Calculated properties

[r²SCAN] LaSc2Pd9 (P4/mmm): E_f = -0.84 eV atom⁻¹
[r2SCAN shifted to the HSE06 gap] orthorhombic inverse perovskite Ca3SiO (Pnma): long-wavelength refractive index = 3.52, ion-clamped dielectric constant = 12.4, RI at 589 nm = 3.30, long-wavelength birefringence = 0.010, Δn(589 nm) = 0.028, direct absorption edge (α = 1 μm⁻¹) = 0.62 eV
[r2SCAN+U] AgCuF4 (P21/c): largest sphere-integrated spin magnetic moment = 0.78 μB, energy of the lowest competing magnetic order relative to the lowest altermagnetic order = -5.0 meV per magnetic atom
[r2SCAN+rVV10] Gd6NiTe2 (P-62m): ρλ figure of merit along the worst transport axis = 94.1 ×10⁻¹⁶ Ω m², transport spin polarization = 52 %